First-principles data

When PrOsH5 (praseodymium osmium hydride) (Cmcm, No. 63) is calculated with r2SCAN shifted to the HSE06 gap, the refractive index at 589 nm for light polarized along a is 2.76, the RI at 589 nm (along b) is 2.74 and the index of refraction for c-polarized light (589 nm) is 3.25. We ran DFT-r2SCAN on Fe5Si3 (iron silicide) (Pbam, No. 55) and found that its Fe 3d PDOS at E_F (states/eV/Fe atom) is 0.70 and its Si 3p PDOS at E_F (states/eV/Si atom) is 0.12.